compound, symmetry, system, method, result, experiment
FePdAs2Se2, P21, at 10 GPa, PBEsol, cell parameter a 5.726 Å; length of lattice vector b 5.724 Å; c-axis lattice parameter 5.744 Å; theoretical density 8.291 g cm⁻³; average nearest-neighbour interatomic distance 2.308 Å; smallest first-neighbour distance of iron 2.256 Å, -
GaAl2PAs2, "P3m1, #156", under biaxial strain of +1.5% in the (0001) plane, PBE, cell parameter a 4.063 Å; c-axis lattice parameter 9.734 Å; theoretical density 3.634 g cm⁻³; average nearest-neighbour interatomic distance 2.445 Å; smallest first-neighbour distance of arsenic 2.482 Å; longest As–X distance (X = first-shell neighbor) 2.491 Å, -
LaYGa2O6, "R32, #155", -, PBEsol, cell parameter a 5.478 Å; c-axis lattice parameter 13.09 Å; theoretical density 6.784 g cm⁻³; average nearest-neighbour interatomic distance 2.035 Å; smallest first-neighbour distance of lanthanum 2.354 Å; longest La–X distance (X = first-shell neighbor) 2.354 Å, -
ordered InP0.5As0.5, "R3m, #160", under biaxial strain of -1.2% in the (0001) plane, PBE, cell parameter a 4.242 Å; c-axis lattice parameter 21.20 Å; theoretical density 5.060 g cm⁻³; average nearest-neighbour interatomic distance 2.597 Å; smallest first-neighbour distance of indium 2.581 Å; longest In–X distance (X = first-shell neighbor) 2.672 Å, -
Tb5Co2Pb, "I4/mcm, #140", -, PBE, cell parameter a 7.649 Å; c-axis lattice parameter 13.70 Å, -
WTi3Se5Te3, "P3m1, #156", under 1 GPa, rVV10, cell parameter a 3.545 Å; c-axis lattice parameter 26.16 Å; theoretical density 6.446 g cm⁻³; average nearest-neighbour interatomic distance 2.659 Å; smallest first-neighbour distance of selenium 2.598 Å; longest Se–X distance (X = first-shell neighbor) 2.612 Å, -
TiMoTe4, -, 2D slab, PBEsol, cell parameter a 3.348 Å; length of lattice vector b 6.290 Å; average nearest-neighbour interatomic distance 2.725 Å; vertical distance between the top and bottom atoms 3.736 Å, -
Ni2MnGa, "Fm-3m, #225", "ε_[111] = -0.75%, uniaxial", PBEsol, cell parameter a 5.706 Å; theoretical density 8.654 g cm⁻³; average nearest-neighbour interatomic distance 2.455 Å; smallest first-neighbour distance of nickel 2.454 Å; longest Ni–X distance (X = first-shell neighbor) 2.476 Å; mean strain normal to the load axis 0.164 %, "unstrained Ni2MnGa (Cu2MnAl type, Fm-3m): a = 5.86 Å; unstrained Ni2MnGa (cubic austenite, Fm-3m): density = 8.1 g/cm³ (single crystal, composition close to stoichiometric)"